Crystal & Symmetry & System & Theory & Remark & Result \\
\hline
Ti$_3$Rh & Pm$\bar{3}$m & - & HSE12 & - & cell volume per atom 15.8 A^3/atom \\
Au$_2$AgInSb & P3m1 & - & PBEsol & - & cell volume per atom 21.9 A^3/atom \\
Zr$_4$O$_2$SbS & P$\bar{6}$m2 & at the lattice parameters of Zr$_4$C$_2$SbS & r2SCAN & - & average DOS within approximately ±0.2 eV of the Fermi level 0.597 states/eV per atom \\
TaNiSi & F$\bar{4}$3m & at 10 GPa & AM05 & - & average DOS within approximately ±0.2 eV of the Fermi level 0.707 states/eV per atom; average electron speed at the Fermi level 3.985 10⁵ m/s \\
Sr$_2$PtP & Amm2 & - & SCAN & - & cell volume per atom 26.1 A^3/atom \\
LaTeCl & Pnma & - & HSE06 & - & theoretical E$_g$ 1.59 eV \\
Ga3AlP2As2 & P3m1 & +1.6% uniaxial strain along [1-100] & r2SCAN & - & lowest zone-centre optic mode frequency (negative when imaginary) 53.52 cm-1 \\
Hf$_2$VMo$_2$ & R$\bar{3}$m & uniaxial [11$\bar{2}$0] strain of +3.6%, laterally clamped & AM05 & - & theoretical E$_g$ 0.00 eV \\
Sn$_5$SSe$_3$Te & R3m & - & PBEsol & - & lowest zone-centre optic mode frequency (negative when imaginary) 22.35 cm-1 \\
β-brass (ZnCu) & Pm-3m & - & LDA & - & average DOS within approximately ±0.4 eV of the Fermi level 0.233 states/eV per atom \\
Cs$_2$SnHgBr$_6$ & R$\bar{3}$ & - & PBEsol & without LO-TO splitting & highest Γ-point phonon frequency 131 cm-1 \\
W5AlN6 & P3m1 & - & PBEsol & - & theoretical E$_g$ 0.00 eV \\